First-principles data

We ran harmonic transition-state theory on rev-vdW-DF2 on SiHBr3* → SiBr3* + H* on the Si/Ti-terminated C54-TiSi2(131) surface (lattice parameters a < b < c) (remark: this method missed its lab check on barriers; it probably has a faster way to split) and found that its log10 of the forward rate constant in s⁻¹ (200 °C) is 12.9, its log10 of the forward rate constant in s⁻¹ (300 °C) is 12.9, its log10 of the forward rate constant in s⁻¹ (400 °C) is 12.9, its log10 of the backward rate constant in s⁻¹ (300 °C, per site at unit coverages) is 0.0 and its log10 of the reaction probability per collision from the gas (300 °C) is 0.0.
When the surface step Rh(acac)_ad → Rh(CH3C(O)CHC(CH2)O)_ad + H_ad on rhodium (100) (acac: acetylacetonate) is calculated with harmonic transition-state theory on RPBE//rev-vdW-DF2, the log10 of the forward rate constant in s⁻¹ (200 °C) is 10.3, the log10 of the forward rate constant in s⁻¹ (300 °C) is 10.8, the log10 of the forward rate constant in s⁻¹ (400 °C) is 11.1 and the log10 of the backward rate constant in s⁻¹ (300 °C, per site at unit coverages) is 7.8.
When the reaction CH3N(C)CHCHO* → CH3N(C)CHCO* + H* on Co(0001) is calculated with harmonic transition-state theory on r2SCAN+rVV10//rev-vdW-DF2 (remark: the same calculation in rev-vdW-DF2 missed its lab check on barriers), the log10 of the forward rate constant in s⁻¹ (200 °C) is 6.0, the log10 of the forward rate constant in s⁻¹ (300 °C) is 7.1, the log10 of the forward rate constant in s⁻¹ (400 °C) is 7.9 and the log10 of the backward rate constant in s⁻¹ (300 °C, per site at unit coverages) is 3.1.
We ran harmonic transition-state theory on optB88-vdW//rev-vdW-DF2 on the reaction Co(tmeda)Cl2* → Co(CH3N(CH2)CH2CH2N(CH3)CH3)Cl2* + H* on Si-terminated CoSi2(111) precovered with 6.1 Co per nm² (1.49 nm² cell, tmeda: tetramethylethylenediamine) (remark: the same calculation in rev-vdW-DF2 missed its lab check on clean surfaces' barriers; an adsorbed state may be short-lived; the barrier may be too high, as the path starts above the reactants' lowest state; may be too fast, as any rise to the separated fragments isn't counted) and found that its log10 of the forward rate constant in s⁻¹ (200 °C) is 1.6, its log10 of the forward rate constant in s⁻¹ (300 °C) is 3.3 and its log10 of the forward rate constant in s⁻¹ (400 °C) is 4.5.
We ran harmonic transition-state theory on r2SCAN+rVV10//rev-vdW-DF2 on CH3C(CH)C(CH2)CH3* dissociation to CH3C(CH)C(CH)CH3* + H* on the RuAl(110) surface exposing both Al and Ru (remark: the same calculation in rev-vdW-DF2 missed its lab check on barriers; the slab's lower magnetic state isn't used) and found that its log10 of the forward rate constant in s⁻¹ (200 °C) is 9.6, its log10 of the forward rate constant in s⁻¹ (300 °C) is 10.2, its log10 of the forward rate constant in s⁻¹ (400 °C) is 10.6 and its log10 of the backward rate constant in s⁻¹ (300 °C, per site at unit coverages) is 5.5.
We ran harmonic transition-state theory on optB88-vdW//rev-vdW-DF2 on the reaction SiHCl3* → SiHCl2* + Cl* on Ni/Si-terminated NiSi(111) precovered with 1.3 iPr-amd per nm² (1.54 nm² cell, iPr-amd: N,N'-diisopropylacetamidinate) (remark: the same calculation in rev-vdW-DF2 missed its lab check on clean surfaces' barriers; a lower path, on which other bonds change too, may exist) and found that its log10 of the forward rate constant in s⁻¹ (200 °C) is 0.6, its log10 of the forward rate constant in s⁻¹ (300 °C) is 2.7, its log10 of the forward rate constant in s⁻¹ (400 °C) is 4.2, its log10 of the backward rate constant in s⁻¹ (300 °C, per site at unit coverages) is -8.0 and its log10 of the reaction probability per collision from the gas (300 °C, if the layer doesn't block it) is -8.0.
When SiH2F2* dissociation to SiH2F* + F* on the Ti5Si3(0001) surface exposing both Si and Ti is calculated with harmonic transition-state theory on RPBE//rev-vdW-DF2 (remark: the program warned about an electronic state; the barrier may be too low, as DFT didn't follow the whole path), the log10 of the forward rate constant in s⁻¹ (200 °C) is 10.5, the log10 of the forward rate constant in s⁻¹ (300 °C) is 11.0, the log10 of the forward rate constant in s⁻¹ (400 °C) is 11.4, the log10 of the backward rate constant in s⁻¹ (300 °C, per site at unit coverages) is 3.4 and the log10 of the reaction probability per collision from the gas (300 °C) is 0.0.
We ran harmonic transition-state theory on optB88-vdW//rev-vdW-DF2 on the reaction MoH2Cp2* + O* → MoH2(Cp)* + cyclo[CH(O)CHCHCHCH]* on Mo(321) (remark: the same calculation in rev-vdW-DF2 missed its lab check on barriers; an adsorbate's ring lies on the surface, and has nearly left its metal; the path's real top is probably higher; only an estimate, as no saddle converged) and found that its log10 of the forward rate constant in s⁻¹ (200 °C, per site at unit coverages) is -12.1, its log10 of the forward rate constant in s⁻¹ (300 °C, per site at unit coverages) is -7.7 and its log10 of the forward rate constant in s⁻¹ (400 °C, per site at unit coverages) is -4.7.
When SiH2Br(ads) → SiHBr(ads) + H(ads) on HfSi(210) (Si termination, b < c < a setting) is calculated with harmonic transition-state theory on RPBE//rev-vdW-DF2, the log10 of the forward rate constant in s⁻¹ (200 °C) is 9.6, the log10 of the forward rate constant in s⁻¹ (300 °C) is 10.2, the log10 of the forward rate constant in s⁻¹ (400 °C) is 10.6 and the log10 of the backward rate constant in s⁻¹ (300 °C, per site at unit coverages) is 11.7.
When SiH3Cl* → SiH2Cl* + H* on the Ni-terminated (100) surface of δ-Ni2Si (b < a < c setting) with 2.9 PF3/nm² preadsorbed (1.05 nm² cell) is calculated with harmonic transition-state theory on RPBE//rev-vdW-DF2 (remark: an adsorbed state may be short-lived; it may split as it lands), the log10 of the forward rate constant in s⁻¹ (200 °C) is 13.0, the log10 of the forward rate constant in s⁻¹ (300 °C) is 13.1 and the log10 of the forward rate constant in s⁻¹ (400 °C) is 13.1.
When the reaction Ir(EtCp)(chd)* → Ir(chd)* + (EtCp)* on Ir(211) precovered with 1.6 (EtCp) per nm² (1.82 nm² cell, chd: 1,3-cyclohexadiene) is calculated with harmonic transition-state theory on optB88-vdW//rev-vdW-DF2 (remark: the same calculation in rev-vdW-DF2 missed its lab check on clean surfaces' barriers; an adsorbate's ring lies on the surface, and has nearly left its metal; the barrier may be far too high, as the path may not begin at the reactant's lowest pose; may be too fast, as any rise to the separated fragments isn't counted), the log10 of the forward rate constant in s⁻¹ (200 °C) is 3.6, the log10 of the forward rate constant in s⁻¹ (300 °C) is 5.4 and the log10 of the forward rate constant in s⁻¹ (400 °C) is 6.6.
We ran harmonic transition-state theory on r2SCAN+rVV10//rev-vdW-DF2 on the reaction Ru(EtCp)2* → Ru(cyclo[C(CHCH3)CHCHCHCH])(EtCp)* + H* on Ru(0001) precovered with 3.8 CO per nm² (1.59 nm² cell) (remark: the same calculation in rev-vdW-DF2 missed its lab check on clean surfaces' barriers; may be too fast, as any rise to the separated fragments isn't counted) and found that its log10 of the forward rate constant in s⁻¹ (200 °C) is 10.4, its log10 of the forward rate constant in s⁻¹ (300 °C) is 10.9 and its log10 of the forward rate constant in s⁻¹ (400 °C) is 11.2.